When In$_2$Sb [#194] is calculated with DFT (PBEsol) (remark: without LO-TO splitting), the highest zone-center phonon frequency is 118 cm⁻¹.
When GeSiC$_2$ [#160] (external pressure of 10 GPa) is calculated with r2SCAN50, the theoretical band gap is 3.30 eV.
We ran r2SCAN meta-GGA on Ca$_2$OS [#166] (remark: without LO-TO splitting) and found that its highest zone-center phonon frequency is 359 cm⁻¹.
When Ti$_2$NbMoN$_2$ [#99] is calculated with r2SCAN meta-GGA, the density is 7.012 g/cm³, the mean distance to the nearest neighbour is 2.036 Å, the mean distance from Mo to its nearest neighbour is 2.042 Å and the mean distance from Nb to its nearest neighbour is 2.117 Å.